RPBE//r2SCAN+rVV10 predicts that a neutral Bi atom on Si's site in bare Si(001)-2×1 in a supercell containing four dimers (1.18 nm² simulation cell) (remark: r2SCAN+rVV10 missed its lab check; includes a rearrangement of the surface) has a segregation energy from the ninth atomic layer to the third atomic layer (under a dimer row) (negative if favourable) of -0.34 eV and a segregation energy from the ninth atomic layer to the fourth atomic layer (under a dimer row) (negative if favourable) of -0.42 eV.